Computed values

We ran HSE06@PBE on rhombohedral CsGeCl3 [R3m, no. 160] and found that its computed smallest direct gap is 2.779 eV.
When SiGe [R3m, no. 160] is calculated with PET-MAD-S 1.6 (machine-learned potential), the lowest optical phonon at the zone centre (negative if imaginary) is 99.33 cm⁻¹.
When NbAlC2 [P4/mmm, no. 123] is calculated with PET-OMat-S (machine-learned potential), the bulk modulus is 242 GPa.
We ran PBE+D3(BJ) on LaLuAl2O6 [Pmma, no. 51] (Pmma order with 33% unlike pairs) (remark: doubtful: it includes the strain energy of another functional's geometry) and found that its energy of formation is -3.4 eV per atom.